Rb2CaCl4 in I4/mmm; r2SCAN+rVV10; cell volume per atom: 32.6 Å^3/atom